Computed values

r2SCAN with HSE06 band edges predicts that a Pr substitutional on Ba in BaSi7N10 in Pc (remark: 4f levels left out) has a transition level above valence band (-2/-3) of 4.81 eV and a transition level below conduction band (-2/-3) of 0.46 eV.
r2SCAN meta-GGA gives the V3Co20B6(100) surface in Fm-3m (outermost layer a half layer of V, subsurface B) a work function of 4.38 eV.
r2SCAN meta-GGA gives a neutral O vacancy in SrGa4O7 in C2/c (8f site at (0.12, 0.26, 0.65), O-rich conditions) a formation energy of 3.98 eV.
HSE06 hybrid DFT gives interstitial Si in B-Ta2O5 in C2/c a transition level above valence band (+4/+3) of 3.92 eV and a transition level below conduction band (+4/+3) of 0.79 eV.
r2SCAN+U predicts that the CaFeGaO4(010) surface in Cmcm (outermost layer a half layer of O, subsurface FeGa) has a filled surface states above valence top of 0.87 eV and a tensile surface stress averaged over directions of 0.3 N/m.
r2SCAN+rVV10 gives the ordered Hg0.75Cd0.25Se(110) surface in Pmn21 (outermost layer HgSe, subsurface HgSe, HgSe and CdSe) a tensile surface stress averaged over directions of 0.3 N/m.
r2SCAN meta-GGA predicts that the (10-2) surface of SmMoO4F in P21/c (ending in O over F and 2 O) (remark: 4f levels left out) has a filled surface states above valence top of 0.20 eV and a tensile surface stress averaged over directions of 1.2 N/m.
PBE0 predicts that a C–Ti defect pair (C_Al–Ti_Al) in α-Al2O3 (remark: C_Al–Ti_Al(0) has rearranged away from the named sites) has a transition level above valence band (+2/0) of 4.42 eV.
HSE06 hybrid DFT gives the Ca2BeSi2O7(100) surface in P-421m (outermost layer CaO, subsurface SiO, from the bulk band edges) an ionization potential of 5.62 eV.
r2SCAN meta-GGA gives the BiSc6S3(001) surface in P21/m (outermost layer Sc, subsurface S and, on the other side, outermost layer Bi, subsurface Sc) a mean surface energy of 0.97 J/m² and a mean tensile surface stress averaged over directions of 0.9 N/m.
r2SCAN with HSE06 band edges gives a K substitutional on Ba in BaSiN2 in Cmce (under the most favorable growth conditions for the defect) (remark: further charges may be stable) a formation energy with Fermi level at valence band top (charge 0) of 1.41 eV and a formation energy with Fermi level at valence band top (charge -1) of 1.76 eV.
r2SCAN+rVV10 predicts that Ba4AsO in Cm has a net magnetic moment of 0.00 μB per atom.